DFT results

cubic tin vanadium oxide (SnV2O7) in No. 205, single Sn ↔ V site swap, charge: 0 by r2SCAN => formation energy of a pair of neighbouring anti-site defects 2.51 eV
tetragonal AgBHg2Se4 in No. 82, (102) face, outermost layer Se, subsurface AgHg2BSe2, from the bulk band edges by r2SCAN+rVV10 => E_vac − E_CBM 5.3 eV
monoclinic ytterbium zinc germanide (Yb2Zn3Ge3) in No. 12, (100) face, outermost layer YbZn, subsurface Zn by r2SCAN => Δz of surface Zn (positive away from the slab center) -0.38 Å, Δz of surface Yb (positive away from the slab center) 0.02 Å
trigonal barium cobalt oxide (BaCoO2) in No. 152, (10-10) face, outermost layer half a layer of CoO, subsurface Ba, from the bulk band edges by HSE06 => E_vac − E_CBM 0.8 eV
tetragonal AsBaFZn in No. 129, F monovacancy by r2SCAN with HSE06 band edges => (+/0) CTL above the VBM 0.99 eV, (+/0) CTL below the CBM 0.01 eV
monoclinic CaO5Te2 in No. 14, Te antisite on the Ca site by HSE06 => (4+/2+) CTL above the VBM 0.94 eV, (4+/2+) CTL below the CBM 3.78 eV, (2+/0) CTL above the VBM 2.81 eV, (2+/0) CTL below the CBM 1.90 eV, (0/-) CTL above the VBM 3.52 eV, (0/-) CTL below the CBM 1.20 eV
K3NaTh2O6 in C2/c, F on O's site, site 8f at 0.15 0.27 0.65, in the growth that favours it most by r2SCAN with HSE06 band edges (remark: further charges may be stable) => defect formation energy at the valence band maximum (q = +1) -2.43 eV, defect formation energy at the valence band maximum (q = -1) 8.27 eV
wurtzite GaN in P63mc, Ca on Ga's site next to a vacancy of Ga by HSE06 (remark: Ca_Ga–v_Ga(-4) may not be converged; Ca_Ga–v_Ga can rearrange into a lower defect) => complex binding energy for Ca_{Ga}^{-} + V_{Ga}^{3-} ⇌ (Ca_{Ga}–V_{Ga})^{4-} (> 0 is attractive) -0.92 eV